Task: estimate the r²SCAN result for Ni₂AuSn₂ in P3m1 (at 3 GPa).
Answer: lattice parameter a 4.256 Å, lattice parameter c 5.273 Å, theoretical density 11.08 g/cc and mean NN distance 2.561 Å

Q: What does r²SCAN give for ScBC in P63/mmc?
A: The lattice parameter a is 2.909 Å, the lattice parameter c is 7.315 Å, the theoretical density is 4.198 g/cc and the mean NN distance is 1.947 Å.

Q: What does r²SCAN give for Rb₂HfBr₄I₂ in C2/m (+1.2% uniaxial strain along [010])?
A: The lattice parameter a is 13.69 Å, the b lattice parameter is 7.809 Å, the lattice parameter c is 7.814 Å, the theoretical density is 4.435 g/cc, the mean NN distance is 2.898 Å and the shortest I nearest-neighbour distance is 2.870 Å.

Q: What does r²SCAN give for Au2In3Sn in R3m?
A: The lattice parameter a is 4.662 Å, the lattice parameter c is 22.99 Å, the theoretical density is 9.866 g/cc and the mean NN distance is 2.847 Å.

Q: What does HSE give for InGaAl₂Sb₄ in Cm?
A: The lattice parameter a is 14.67 Å, the b lattice parameter is 4.420 Å, the lattice parameter c is 7.661 Å, the theoretical density is 4.924 g/cc, the mean NN distance is 2.680 Å and the interaxial angle β in the conventional cell is 100.0 degrees.

Q: What does r²SCAN give for TiMoN in P4/nmm?
A: The lattice parameter a is 3.059 Å, the lattice parameter c is 7.572 Å, the theoretical density is 7.396 g/cc, the mean NN distance is 2.062 Å and the mean shortest distance from Mo to any other atom is 2.099 Å.

Q: What does r²SCAN give for VB₄ in C2/m?
A: The lattice parameter a is 5.654 Å, the b lattice parameter is 5.559 Å, the lattice parameter c is 2.902 Å, the theoretical density is 3.995 g/cc, the mean NN distance is 1.843 Å and the mean V–neighbor distance (12 nearest neighbors) is 2.207 Å.

Task: estimate the r²SCAN result for In₅N₄P in R3m (-1.5% uniaxial strain along [0001]).
Answer: lattice parameter a 3.650 Å, lattice parameter c 44.79 Å, theoretical density 6.375 g/cc, mean NN distance 2.187 Å, shortest N nearest-neighbour distance 2.136 Å and longest N bond length in the first coordination shell 2.206 Å

Task: estimate the GGA-PBEsol result for Zr2TiNiSi4 in Pm.
Answer: lattice parameter a 5.107 Å, b lattice parameter 3.870 Å, lattice parameter c 6.281 Å, theoretical density 5.498 g/cc, mean NN distance 2.490 Å and interaxial angle β in the conventional cell 102.5 degrees

Task: estimate the r²SCAN result for SrNiAuZn in R3m.
Answer: lattice parameter a 4.325 Å, lattice parameter c 15.91 Å, theoretical density 7.896 g/cc and mean NN distance 2.650 Å

Q: What does r²SCAN give for silicon(IV) oxide in P6₃22?
A: The lattice parameter a is 5.036 Å, the lattice parameter c is 8.565 Å, the theoretical density is 2.121 g/cc, the mean NN distance is 1.606 Å, the shortest O nearest-neighbour distance is 1.602 Å and the longest O bond length in the first coordination shell is 1.611 Å.
In the lab, it shows a = 5.01 Å (β-tridymite (intermediate)). In the lab, SiO2 (phase not stated) shows a density of 2.65 g/cm³ (crystalline).

Task: estimate the r²SCAN result for RbBeCl₃ in Cmc2₁.
Answer: lattice parameter a 6.925 Å, lattice parameter c 5.759 Å, theoretical density 2.462 g/cc, mean NN distance 2.276 Å, shortest Rb nearest-neighbour distance 3.367 Å and longest Rb bond length in the first coordination shell 3.877 Å